We ran DFT-HSE06 on Ta on Hf's site next to Zr on Hf's site in HfO2 (space group Pca21) and found that its metastable E(-/2-) - E_VBM is 5.31 eV, its metastable E_CBM - E(-/2-) is 0.78 eV, its metastable E(2-/3-) - E_VBM is 5.23 eV and its metastable E_CBM - E(2-/3-) is 0.86 eV.